KRhTeSe (R3m); rev-vdW-DF2 (remark: doubtful: it includes the strain energy of another functional's geometry); E_mix (ref. KRhSe2 and KRhTe2, both R-3m) 4.048 meV per atom